Simulation summary

1. BiTeBr [P63mc]: r²SCAN+rVV10 bismuth 6s occupation number per atom 2.0, VBM-referenced center of mass of the occupied Bi 6s partial DOS -10.33 eV, bismuth 6p occupation number per atom 2.4, tellurium 5s occupation number per atom 1.9, VBM-referenced center of mass of the occupied Te 5s partial DOS -10.32 eV, tellurium 5p occupation number per atom 4.2
2. monoclinic Rb2Th(SH)2S2 [C2/m, no. 12]: r²SCAN+rVV10 electron m* (∥ c) 0.62 m0, electron effective mass me* along the b direction 0.73 m0, electron effective mass perpendicular to the bc plane 26 m0
3. trigonal LaTiOsO6 [P312, no. 149]: r2SCAN basal-plane hole effective mass 13 m0, c-axis hole effective mass 23 m0
4. cubic SrCa3Rh [Pm-3m, no. 221]: r2SCAN imaginary dielectric function ε2 (interband only) at 0.5 eV 27, imaginary dielectric function ε2 (interband only) at 0.75 eV 25, imaginary dielectric function ε2 (interband only) at 1 eV 25, imaginary dielectric function ε2 (interband only) at 1.25 eV 18, imaginary dielectric function ε2 (interband only) at 1.5 eV 15, imaginary dielectric function ε2 (interband only) at 2 eV 9.2
5. monoclinic CuTiTeO6 [C2/c, no. 15]: r2SCAN K/G 1.89, longitudinal acoustic velocity 5.31 km/s, transverse sound velocity 2.96 km/s, average sound velocity 3.29 km/s, Debye temperature (ΘD) 437 K, minimum lattice thermal conductivity 1.2 W/(m·K)
6. monoclinic CsCo2P6O18 [C2/m, no. 12]: r²SCAN+U unscreened plasma frequency 0.55 eV, root-mean-square Fermi velocity 0.91 ×10⁵ m/s, bulk resistivity × electron mean free path 149 ×10⁻¹⁶ Ω m², smallest intraband plasma frequency 0.03 eV, largest principal plasma frequency 0.96 eV, ρ × λ (best axis) 49.9 ×10⁻¹⁶ Ω m²
7. orthorhombic Ba3In3Ga8 [Immm, no. 71]: r2SCAN σ_abs/V for a small spherical nanoparticle in water at λ = 400–700 nm 13 μm²/μm³, σ_abs/V for a small spherical nanoparticle in water at λ = 700–1350 nm 4.3 μm²/μm³
8. Sn4AsTe3 [P4/mmm]: r²SCAN+rVV10 reflectance dip wavelength 500 nm, reflectance R(λ_dip) 69 %
9. tetragonal CaAu2Zn4 [P42/mnm, no. 136]: r2SCAN maximum ρλ over the transport axes 14.0 ×10⁻¹⁶ Ω m²
10. alpha-BeH2 [Ibam]: r²SCAN+SOC valence-band spin-splitting energy 0.00 meV, linear spin-splitting coefficient for holes 0.00 eV Å, magnitude of the conduction-band spin splitting 0.00 meV, linear spin-splitting coefficient of the conduction band 0.00 eV Å
11. tetragonal Co3Ni [I4/mmm, no. 139]: r2SCAN site-projected magnetic moment of Ni 0.70 μ_B
12. monoclinic PaZrBr5 [P21/m, no. 11]: r²SCAN+rVV10 bromine 4p occupation number per atom 5.2, band center ε_4p − EF of occupied Br states -4.99 eV
13. monoclinic Sc4CoSn [C2/c, no. 15]: r2SCAN first-neighbor distance r(Sc–Co) 2.60 angstrom, first-neighbor distance r(Sc–Sn) 3.02 angstrom
14. hexagonal RuZn2Si [P63/mmc, no. 194]: r2SCAN R(450 nm) 43 %, R(550 nm) 46 %, R(633 nm) 41 %, R(650 nm) 40 %
15. Ti3Zn4 [R-3]: r2SCAN σ_abs/V for a small spherical nanoparticle in water at λ = 400–700 nm 16 μm²/μm³, σ_abs/V for a small spherical nanoparticle in water at λ = 700–1350 nm 4.6 μm²/μm³
16. Ti3IrN [Cmcm]: r2SCAN incompressibility 217 GPa
17. orthorhombic Y2Cu5Ga3 [Ibam, no. 72]: r2SCAN maximum ρλ over the transport axes 16.8 ×10⁻¹⁶ Ω m²
18. rhombohedral Pb3Bi2Po2S4 [R-3m, no. 166]: r²SCAN+rVV10 shifted to the HSE06 gap static refractive index n(0) 4.21, high-frequency dielectric constant 17.7, n at 589 nm 5.68, birefringence in the long-wavelength limit 0.157, 589 nm birefringence 0.973, optical absorption edge at 1 μm⁻¹ (direct transitions only) 1.17 eV
19. trigonal potassium hexacyanoplatinate(IV) (K2Pt(CN)6) [P-31m, no. 162]: r2SCAN electron DOS effective mass 14 m0, effective density of states at the conduction band edge at 300 K 1.3e+21 cm^-3, energy distance from the lowest conduction band to the next 0.00 eV, effective mass (holes) 6.2 m0, hole DOS effective mass 11 m0, Nv at 300 K 8.7e+20 cm^-3
20. orthorhombic V3O4F2 [Pmn21, no. 31]: r²SCAN+U vanadium 3d occupation number per atom 3.0, VBM-referenced center of mass of the occupied V 3d partial DOS -3.26 eV, oxygen 2p occupation number per atom 4.9, VBM-referenced center of mass of the occupied O 2p partial DOS -4.60 eV, fluorine 2p occupation number per atom 5.6, VBM-referenced center of mass of the occupied F 2p partial DOS -6.69 eV
21. orthorhombic Mg5HfRh6 [Cmmm, no. 65]: r2SCAN hafnium 5d occupation number per atom 2.9, band center ε_5d − EF of occupied Hf states -2.89 eV, rhodium 4d occupation number per atom 8.7, band center ε_4d − EF of occupied Rh states -2.06 eV
22. tetragonal CaNiRhSi2 [I-4m2, no. 119]: r2SCAN mean atomic volume 15.8 Å^3/atom
23. cubic cesium hydride (CsH) [Pm-3m, no. 221]: r²SCAN+rVV10 cesium 5p occupation number per atom 6.0, VBM-referenced center of mass of the occupied Cs 5p partial DOS -8.61 eV, hydrogen 1s occupation number per atom 1.6, VBM-referenced center of mass of the occupied H 1s partial DOS -0.75 eV
24. monoclinic gallium bismuthide (GaBi) [P21/m, no. 11]: r²SCAN+rVV10 R(450 nm) 82 %, R(550 nm) 85 %, R(633 nm) 84 %, R(650 nm) 84 %
25. K2IrBr2Cl4 [I4/mmm]: r2SCAN mean Ir spin moment together with the spin it induces in its surroundings 0.99 μ_B
26. tetragonal Ti4Ir5Zn [P4/mmm, no. 123]: r2SCAN first-neighbor distance r(Ti–Ir) 2.60 angstrom, first-neighbor distance r(Ir–Zn) 2.65 angstrom
27. tetragonal Hf3Ni2Zn [P4/mmm, no. 123]: r2SCAN CIELAB lightness L* 75, CIELAB a* (+ red, − green) 2, b* coordinate in CIELAB colour space 4, C* value in CIELAB color space 5
28. tetragonal AgBiCu2F8 [I422, no. 97]: r2SCAN incompressibility 78 GPa
29. CeNdGeCl2 [P3m1]: r²SCAN+rVV10 conduction-band effective mass 0.37 m0
30. orthorhombic BaMgAl2Si [Imm2, no. 44]: r2SCAN mean Bader atomic volume of barium 27.0 Å^3, mean Bader atomic volume of magnesium 7.6 Å^3, mean Bader atomic volume of aluminum 23.6 Å^3, mean Bader atomic volume of silicon 36.7 Å^3
31. K3Nb3Si2O13 [P-62c]: r2SCAN magnitude of the Nb quadrupole coupling constant 41.3 MHz, highest nuclear quadrupole resonance frequency of niobium 6.86 MHz, Si-site Vzz 2.11 ×10²¹ V/m², asymmetry parameter η of the Si EFG tensor 0.00
32. ScIn(PO4)2 [I-4m2]: r2SCAN splitting of the top two valence bands 0.16 eV